Simulation summary

trigonal Ag1 C1 Ti2 (No. 164) by DFT (PBEsol) → total magnetic moment per atom 0.00 μB per atom
orthorhombic barium thiosilicate (No. 62) by DFT (r2SCAN) → E_form -1.89 eV/atom
cubic Bi1 Pd1 Te1 (No. 198) by DFT (r2SCAN) → G 30 GPa, Young's modulus 81 GPa
trigonal Au7 Ba2 Pb12 (No. 147) by DFT (r2SCAN) → G 12 GPa, Young's modulus 34 GPa
cubic Pt3 Tc1 (No. 221) by DFT (r2SCAN) → volume 15.3 Å3/atom
rhombohedral Cu1 Gd1 O3 (No. 167) by r²SCAN+U+rVV10 → elongation of the Wulff shape 1, Wulff shape flatness 1.06, percentage of total facet area from the dominant form in the equilibrium morphology 47 %, ⟨γ⟩_Wulff 1.52 J m⁻², E_f of a 5 nm nanoparticle -2.096 eV/atom, ECS sphericity 0.93
triclinic C1 Ta1 Ti1 (No. 2) by DFT (PBEsol) → E_form -0.66 eV/atom
monoclinic arsenic triselenide (1 0 0) (No. 12) by r²SCAN+rVV10 → surface energy 0.20 J m⁻²
triclinic Ag8 F48 Mn7 Th1 (No. 1) by r²SCAN+U → volume 13.2 Å3/atom
orthorhombic Ag2 Ge1 S2 Se1 (No. 36) by DFT (r2SCAN) → computed band gap 0.78 eV
orthorhombic Cu1 Mn1 S2 (0 0 1) (No. 33) by DFT (r2SCAN) → surface energy 0.55 J m⁻²
orthorhombic Be1 Mg3 S4 (No. 31) by a calculation of effective masses (r²SCAN on HSE06's structure, without spin-orbit coupling) → energy separation between the highest and second-highest valence bands at the VBM k-point 0.05 eV
Ba2CuRuO6 (P63/mmc) by DFT (r2SCAN) → E_form -1.89 eV/atom
Ag3VS4 (P-43n) by r²SCAN+rVV10 → computed band gap 0.00 eV
rhombohedral C8 Cu1 Ge4 Se8 Ta16 (No. 160) by DFT (r2SCAN) → total magnetic moment per atom 0.00 μB per atom
CsK2Nb3O9 (P4mm) by DFT (r2SCAN) → total magnetic moment per atom 0.00 μB per atom